CaC2-type barium dioxide (001) surface by r2SCAN → ionization potential 4.6 eV